Computed values

Te(P) (8-fold site) in Zr3Pd4P4 (Immm) (1-in-12 replacement) was studied in HSE06, where its substitution energy E_sub equals 1.3 eV. Within r²SCAN, Be(Si) in Fe2Si (P-3m1) (1-in-12 replacement) (remark: doubtful: it includes the strain energy of another functional's geometry) is found to have a substitution energy E_sub of 1.0 eV. Within LDA, Sn(Y) in M'-type YTaO4 (1-in-4 replacement) (remark: doubtful: it includes the strain energy of another functional's geometry) is found to have a substitution energy E_sub of 7.5 eV. Sc(Nb) in Li3NbO4 (I-43m) (1-in-4 replacement) was studied in PBEsol, where its substitution energy E_sub equals 4.0 eV. Mo substituting for Zn (site 3 of 3) in alpha-Zn3P2 (P42/nmc) (1 in 24) was studied in HSE06 (remark: doubtful: it includes the strain energy of another functional's geometry), where its substitution energy E_sub equals 2.5 eV. Within LDA, Cl(F) (2-fold site) in PdAgF4 (C2/c) (1-in-16 replacement) (remark: doubtful: it includes the strain energy of another functional's geometry) is found to have a substitution energy E_sub of 1.0 eV. Cl(S) in Sn3Ge2S2Se8 (P-3m1) (1-in-6 replacement) was studied in PET-MAD-S 1.6 (machine-learned potential) (remark: doubtful: it includes the strain energy of another functional's geometry), where its substitution energy E_sub equals -0.4 eV. Within BEEF-vdW, Se(Te) (6-fold site) in Nb3Te4 (P63/m) (1-in-16 replacement) (remark: doubtful: it includes the strain energy of another functional's geometry) is found to have a substitution energy E_sub of -0.7 eV. Within r²SCAN, Mn(Fe) (site 2 of 5) in Fe5Co2Ni (R3m) (1-in-20 replacement) is found to have a substitution energy E_sub of -0.1 eV. Within PBEsol, Na(Bi) in trirutile-type MgBi2O6 (1-in-8 replacement) is found to have a substitution energy E_sub of 6.3 eV. Ga(B) (6-fold site) in Nb7Ru6B8 (P6/m) (1-in-16 replacement) was studied in HSE06, where its substitution energy E_sub equals 1.7 eV. Within r2SCAN+SOC, Sn substituting for Pt in WPt2 (Immm) (1 in 18) is found to have a substitution energy E_sub of 2.0 eV. Within HSE06, Ga(Al) in Pt2PdAl (Fmmm) (1-in-8 replacement) is found to have a substitution energy E_sub of 0.9 eV. Hf(Zn) in wurtzite ZnS (1-in-18 replacement) was studied in AM05 (remark: doubtful: it includes the strain energy of another functional's geometry), where its substitution energy E_sub equals 1.8 eV. Re(Nb) (6-fold site) in hexagonal perovskite Ba5Nb4O15 (1-in-4 replacement) was studied in HSE06 (remark: doubtful: it includes the strain energy of another functional's geometry), where its substitution energy E_sub equals 5.8 eV. Within HSE06, Bi(Ti) in Ti2GaC MAX phase (P63/mmc) (1-in-16 replacement) is found to have a substitution energy E_sub of 5.8 eV. Co(Ni) in MnFe4Pt3Ni2 (C2/m) (1-in-6 replacement) was studied in MACE-MPA-0 (machine-learned potential), where its substitution energy E_sub equals 0.2 eV. Within MACE-MPA-0 (machine-learned potential), Nb substituting for Zr in ScZrF6 (Fm-3m) (1 in 4) is found to have a substitution energy E_sub of 2.7 eV. Within LDA, Mn(Pd) (10-fold site) in Pd5S2 (P-1) (1-in-20 replacement) (remark: doubtful: it includes the strain energy of another functional's geometry) is found to have a substitution energy E_sub of 0.1 eV. Pb(Si) in SiO2 (I-42d) (1-in-16 replacement) was studied in PBEsol, where its substitution energy E_sub equals 7.4 eV. Within r2SCAN-L, Cd(Mg) in MgTe (R-3m) (1-in-14 replacement) (remark: doubtful: it includes the strain energy of another functional's geometry) is found to have a substitution energy E_sub of 1.0 eV. Mn substituting for V in Ta2VMoC2 (P3m1) (1 in 4) was studied in r²SCAN, where its substitution energy E_sub equals 1.6 eV. Li(Au) in NbAu2 (Cmcm) (1-in-24 replacement) was studied in HSE06, where its substitution energy E_sub equals 0.3 eV. Fe(Co) in CoPd5 (R32) (1-in-4 replacement) was studied in HSE06 (remark: doubtful: it includes the strain energy of another functional's geometry), where its substitution energy E_sub equals -0.4 eV. Within r²SCAN, Mg(Au) in Au3NbTe4 (P-43m) (1-in-12 replacement) is found to have a substitution energy E_sub of -0.3 eV. Within r2SCAN+rVV10, Co substituting for Pt in BaSrPt (F-43m) (1 in 8) is found to have a substitution energy E_sub of 3.7 eV. N substituting for S (site 6 of 7) in MgZn7S7Se (P3m1) (1 in 21) was studied in r2SCAN+D3(BJ)-ATM, where its substitution energy E_sub equals 3.7 eV. Within PBEsol, Pb(Mo) in MoP (P3m1) (1-in-18 replacement) is found to have a substitution energy E_sub of 6.1 eV. Within PBEsol, Co substituting for Pd in RuPdP (F-43m) (1 in 8) is found to have a substitution energy E_sub of 0.0 eV. Hg(In) in Mg2InPN4 (Pmn21) (1-in-8 replacement) was studied in HSE06, where its substitution energy E_sub equals 3.5 eV. Within HSE06, Ag substituting for Rh (site 4 of 5) in Rh10GeAs4 (C2/m) (1 in 30) is found to have a substitution energy E_sub of 1.1 eV. Bi substituting for As in AgAsS (Pnma) (1 in 8) was studied in LDA (remark: doubtful: it includes the strain energy of another functional's geometry), where its substitution energy E_sub equals 0.2 eV.